LaNiIrH2 (P-6m2, No. 187) by DFT (r2SCAN) → calculated energy band gap 0.00 eV
Ba2AuBi2 (Imm2) by DFT (PBE) → calculated energy band gap 0.00 eV